The reaction N-H* + Hf(NEtMe)4 → N-Hf(NEtMe)3* + HNEtMe (first ligand exchange) on SiO2(101) (α-cristobalite, 4.9 NH2/nm²) (1.63 nm² slab cell) was studied in ωB97M-V//r2SCAN+rVV10 (remark: not checked against measurements; the surface is metastable, as it has a lower form), where its ΔE_ads before reaction (negative if bound) equals -1.02 eV, its energy of the separated products relative to the separated reactants equals -0.79 eV, its ΔE_rxn from the separated reactants to the separated products, at the most favourable site found equals -1.00 eV, its reaction energy from separated reactants to adsorbed products, before desorption equals -1.11 eV and its energy needed to release the adsorbed product into the gas phase equals 0.32 eV.
Within ωB97M-V//r2SCAN+rVV10, the reaction PH3(g) → PH2* + H* (dissociative adsorption) at neighbouring atoms of two dimers in one row (bare Si and bare Si) on Si(001)-(2×1):H surface, apart from the reacting sites (2.36 nm² slab cell) (remark: not checked against measurements) is found to have a ΔE_ads before reaction (negative if bound) of -1.18 eV and an energy of reaction, from isolated reactants to product of -2.92 eV.